Simulation summary

- monoclinic hafnium(IV) oxide [P2_1/c], C–Si complex (C_O–Si_Hf): hybrid DFT (HSE06) binding energy for Fermi energy at mid-gap (positive means attraction) 3.22 eV, binding energy for neutral defects (positive means attraction) 2.19 eV